At the BEEF-vdW level, Ru2PrP2 (space group I4/mmm) shows a DOS within ~0.2 eV of EF of 0.815 states/eV per atom, a spin polarisation near the Fermi level of 45.80 % and a maximum spin magnetic moment on a single atom of 2.005 Bohr magnetons.
According to HSE06, a neutral Sn vacancy defect (VSn) in SnIn2Ti5 (space group I4/mmm) (40-atom cell, from the pure elements) (remark: doubtful: it includes the strain energy of another functional's geometry) has a formation energy of 5.08 eV.
According to r²SCAN, Sb substituting for S (site 1 of 4) in Hg3Zn3S4Se2 (space group Pmm2) (1 in 8) has an a-axis length of 4.045 Å, a b-axis lattice constant of 4.074 Å, a lattice parameter c of 17.73 Å, an average distance from the dopant site to its 4 nearest neighbors of 2.578 Å and a volumetric strain based on volume per atom of 3.070 %.
At the r²SCAN-L level, In replacing Al (InAl) (site 2 of 2) in Al4Ga4PAs7 (space group R3) (1 in 8) (remark: doubtful: it includes the strain energy of another functional's geometry) shows an energy of substitution of 0.51 eV.
At the r²SCAN level, In2NiSc3 (space group P4/mmm) shows a volume per atom of 20.2 Å³/atom.
According to PBEsol, the (110) face of Co3Rh (space group P4/mmm) (7.2 Å film) has an average nearest-neighbour interatomic distance of 2.390 Å, a distance between the top and bottom atomic planes of the slab of 5.596 Å and a closest atom–atom distance of 2.335 Å.
According to LDA, the (010) face of ZnCdO2 (space group Pna2_1) (13.7 Å film) has a conduction band minimum below the vacuum level of 5.60 eV.
According to HSE06, a neutral Br vacancy defect (VBr) in Rb2SeF4Br2 (space group I4/mmm) (36-atom cell) has a calculated E_gap (HOMO-LUMO) of 1.919 eV, a total spin moment per cell of 1 Bohr magnetons and a maximum spin magnetic moment on a single atom of 0.285 Bohr magnetons.
According to vdW-DF2, the (001) face of Ag4BaAs2 (space group P4_2/mnm) (4.3 Å film) has a calculated min. direct gap of 1.335 eV.
At the PET-MAD-S 1.6 (machine-learned potential) level, CdAlMo8Ge2C4 (space group Imm2) shows an incompressibility of 160 GPa.
According to SevenNet-0 (machine-learned potential), Se replacing S (SeS) in BiRhS2 (space group R-3m) (1 in 14) has an energy of substitution of -0.73 eV.
At the LDA level, Au replacing Ag (AuAg) in InAg2Sc (space group Fm-3m) (1 in 16) shows a DOS within ~0.4 eV of EF of 0.404 states/eV per atom.
At the SevenNet-0 (machine-learned potential) level, MnCuCs2Cl6 (space group I4/mmm) shows an isotropic shear modulus μ (Hill approximation) of 8.80 GPa, a Young's modulus (Voigt–Reuss–Hill average) of 22.24 GPa, a single-crystal elastic constant C11 of 23.99 GPa, a single-crystal elastic constant C12 of 10.84 GPa, a single-crystal elastic constant C13 of 8.18 GPa and a single-crystal elastic constant C33 of 41.19 GPa.
At the SCAN+rVV10 level, In2Ga2Se3S (space group Fmm2) (remark: doubtful: it includes the strain energy of another functional's geometry) shows an enthalpy of mixing ΔH_mix from the I4/mcm end members InGaSe2 and InGaS2 of 3.260 meV per atom.
At the PBEsol+DMFT level, In substituting for Al (next to 6 Al, 3 Co, 2 Ni and 3 Rh) in RhCoNiAl3 (space group P3m1) (16.7% In) shows a max. long-lived d moment (PM state) of 0.482 Bohr magnetons and a largest equal-time local magnetic moment of any d shell of 1.387 Bohr magnetons.
According to vdW-DF2, a neutral Bi vacancy defect (VBi) in BiNi2Y5 (space group Fmmm) (32-atom cell, from the pure elements) (remark: doubtful: it includes the strain energy of another functional's geometry) has a formation energy of 2.33 eV.
According to vdW-DF2, the (001) surface of TiCuSb (space group I4/mmm) (6.7 Å film) has a workfunction of 4.32 eV.
At the GW (G0W0 from r²SCAN) level, ZnSiO3 (zinc metasilicate) (space group R3m) shows a calculated largest spacing between adjacent energy levels near the Fermi level of 4.439 eV and a calculated E_gap (HOMO-LUMO) of 4.439 eV.
At the HSE06 level, As replacing Sb (AsSb) in Sc4SbTe3 (space group Cmmm) (1 in 4) shows a DOS within ~0.4 eV of EF of 0.496 states/eV per atom.
According to r²SCAN, Pt replacing Ti (PtTi) in SnTi3 (space group Pm-3m) (1 in 24) has a DOS within ~0.4 eV of EF of 1.347 states/eV per atom.
According to r²SCAN, Sn2PbSrO6 (space group I-42m) has a CBM effective mass of 0.39 m0.
According to r²SCAN+rVV10, Nb2NiS6 (space group C2/m) has an a-axis length of 11.91 Å, a b-axis lattice constant of 3.281 Å and a lattice parameter c of 9.876 Å.
At the vdW-DF-cx level, the (110) face of Co3Ir4Ru (space group P4/mmm) (3.7 Å film) (remark: doubtful: it includes the strain energy of another functional's geometry) shows a surface energy γ of 3.75 J/m2.
At the B3LYP level, P replacing Te (PTe) (site 4 of 4) in Zn7HgS4Te4 (space group P3m1) (1 in 12) (remark: doubtful) shows a total spin moment per cell of 0.000 Bohr magnetons and a maximum spin magnetic moment on a single atom of 0.127 Bohr magnetons.